r2SCAN+rVV10 run on clean, unfunctionalized surface of amorphous HfO2, reaction [C6H5N]H* + Hf(NMe2)4 → [C6H5N]Hf(NMe2)3* + HNMe2 (Hf(NMe2)4 = tetrakis(dimethylamido)hafnium) at a full inhibitor layer of aniline (bound by aniline → C6H6N* + H*; 1.7 per nm²), less one molecule per cell,, 1.19 nm² of surface per supercell (remark: one patch of a glass that a learned potential made; the reference layer relaxed to a lower form) finished: net Bader charge of the reacting H atom at the TS = 0.47 e, net Bader charge of the reacting Hf atom at the TS = 2.55 e